DFT results

[r²SCAN+rVV10] SiH/PtTeSe vdW heterojunction: interlayer binding energy = 8.81 meV/Å^2, interlayer distance = 2.71 Å, interface dipole Δ = -0.0810 eV
[r²SCAN+rVV10] HfSe2/PtSeTe vdW heterojunction (remark: unreliable, as it has next to no gap): interlayer binding energy = 14.3 meV/Å^2, interlayer distance = 3.63 Å, interface dipole Δ = 0.147 eV
[r²SCAN+rVV10] WSSe/PtSTe vdW heterojunction: interlayer binding energy = 16.0 meV/Å^2, interlayer distance = 3.74 Å, interface dipole Δ = -0.00341 eV
[r²SCAN+rVV10] WSTe/MoxW1−xTe2 (x = 0.5) vdW heterojunction: interlayer binding energy = 17.7 meV/Å^2, interlayer distance = 3.94 Å, interface dipole Δ = -0.0598 eV